First-principles data

Compound; Symmetry; Theory; Remark; Maximum spin magnetic moment on a single atom [Bohr magnetons]
Cs3FeS4; I4/mmm; HSE06; "not the ground state; doubtful: two programs disagree under PBEsol"; 3.353